Calculated properties

monoclinic CoCu₂Fe₂ in P2/m / HSE06 / total magnetic moment per atom 1.64 μ_B/atom
Pb2Fe2OS2F2 in I4/mmm, -2% biaxial strain in the (001) plane / r2SCAN+rVV10 / total magnetic moment per atom 0.89 μ_B/atom
tetragonal As₂Co₂TiV in P4̄m2 / MS0 / total magnetic moment per atom 0.17 μ_B/atom
triclinic CuF₆Sn in P1̄, -4.5% [010] uniaxial strain, lateral dimensions fixed / GGA-PBEsol / total magnetic moment per atom 0.12 μ_B/atom
rhombohedral AlErO₃ in R3̄c / TASK / total magnetic moment per atom 0.60 μ_B/atom
Mg2Mn2Ti in I4/mmm / r²SCAN (remark: doubtful) / total magnetic moment per atom 1.11 μ_B/atom
Cu2Sb-type AlGeMn in P4/nmm, uniaxial strain ε = -2% along [001] / vdW-DF-cx / total magnetic moment per atom 0.65 μ_B/atom; vs measured: unstrained AlGeMn (Cu2Sb type, P4/nmm): saturation moment per atom 0.567 μB (spontaneous moment)
tetragonal MnNiRhTa in I4̄m2 / PBEsol+SOC (remark: not the ground state) / total magnetic moment per atom 0.82 μ_B/atom